First-principles data

Q: What does r2SCAN+rVV10 give for a film of I41/amd Sn(110) on Fm-3m MgO(100), coincidence cell 2?
A: The minimum interfacial distance is 3.19 Å and the potential step due to the interface dipole is 0.715 eV.

Task: estimate the r2SCAN+rVV10 result for Pm-3m HoRh(110) on 4H SiC(10-10).
Answer: minimum interfacial distance 2.26 Å and potential step due to the interface dipole -1.21 eV

Task: estimate the r2SCAN+rVV10 result for Al(111) on S-terminated 211 MAX-type Ti2SC(0001).
Answer: work of separation (WoS) 1.62 J m⁻², work of adhesion Wad (at most 2γ_metal) 1.62 J m⁻², wetting angle 55.1 deg and interlayer distance at the interface 2.16 Å

Q: What does r2SCAN+rVV10 with HSE06 band edges give for the P-3m1 MgBr2(0001)/Pmn21 Cu2MgSiSe4(010) heterojunction?
A: The ΔEv (MgBr2 relative to Cu2MgSiSe4) is -2.36 eV and the ΔEc (MgBr2 relative to Cu2MgSiSe4) is 0.985 eV.

Task: estimate the r2SCAN+rVV10 result for a film of Fm-3m Cu(100) on P63mc GaN(11-20).
Answer: minimum interfacial distance 2.02 Å and potential step due to the interface dipole -0.00147 eV

Q: What does r2SCAN+rVV10 with HSE06 band edges give for the I4/mcm Hf2Si(101)/P63mc AlN(10-10) interface (remark: this method failed a lab check: a barrier's change between two metals on one substrate)?
A: The electron injection barrier is 2.14 eV and the hole injection barrier is 3.50 eV.

Q: What does r2SCAN+rVV10 give for a film of Fm-3m Li2S(111) on C2/c SrAl4O7(110), coincidence cell 2?
A: The work of interfacial separation is 1.23 J m⁻², the minimum interfacial distance is 1.84 Å and the potential step due to the interface dipole is 0.137 eV.

Q: What does r2SCAN+rVV10 give for a film of Fm-3m BaF2(110) on Fd-3m MgSc2S4(110)?
A: The work of interfacial separation is 0.757 J m⁻², the minimum interfacial distance is 2.02 Å and the potential step due to the interface dipole is -1.72 eV.